DFT results

r2SCAN+rVV10 predicts that C13H19NO4 in P2_1, #4 has an elastic constant C46 of -3.4 GPa.
r2SCAN gives Zr9C4O2 in P-3c1, #165 a worst-axis ρ_0λ of 22.9 ×10⁻¹⁶ Ω m² and a spin polarization of the current of -9 %.
r2SCAN+rVV10 predicts that La6AsP3Se2 in C2/m, #12 has a bulk modulus K of 77 GPa.
r2SCAN gives BaLaAl2Ge2 in P-3m1 an atomic volume of 25.9 A^3/atom.